| Formula | Symmetry | Functional | net magnetic moment μ [μB/atom] |
|---|---|---|---|
| AgHgSbSe4 | I-4 | r2SCAN+rVV10 | 0.00 |